Simulation summary

Calculations on Bi$_{2}$O$_{7}$Sr$_{2}$ (space group Imma) (+1% biaxial strain in the (010) plane) with DFT-r2SCAN yield an elastic strain energy of 1.855 meV/atom and a mean in-plane stress (negative in compression) of 1.946 GPa.

Calculations on Pb3PtS7Te (space group R3m) with MS-PBEl (remark: doubtful) yield a hole effective mass m$_{h}$* harmonically averaged over directions of 1.072 m0.